{"formula": "Pb6S3Se2Te", "sg": "C2/m", "case": "(100) surface, 19.2 Å film", "xc": "HSE06@PBE", "electron affinity [eV]": 3.97}